Calculated properties

Calculations on Ba3Zn2Pb2Ge2 (space group Cm) (cell parameters taken from Ba3Zn2Sn2Pb2) with DFT-HSE06 yield a computed band gap of 0.0 eV.

Calculations on CdHg3S4 (space group I-42m) with DFT-HSE06 yield a computed band gap of 0.8 eV.

Calculations on 2H-YCuO2 ((10-10) plane strained biaxially by +1.2%) with DFT-PBEsol yield a computed band gap of 2.7 eV. In the lab, unstrained YCuO2 (phase not stated) shows an optical gap of 3.5 eV.

With DFT-HSE06, we obtain for Cs2RbIrF6 (space group I4/m) a computed band gap of 4.7 eV.

With WC, we obtain for NaLiGeTeO6 (space group R3) a computed band gap of 3.4 eV.

With PBE0, we obtain for LiBa2O6Br (space group Fm-3m) a computed band gap of 3.0 eV.

With PBEsol+DMFT, we obtain for TiMn2Se6 (space group P-3m1) (cell parameters taken from TiMn2S6) a computed band gap of 0.0 eV.

Calculations on In3Al2PSb4 (space group C2) with TASK yield a computed band gap of 1.5 eV.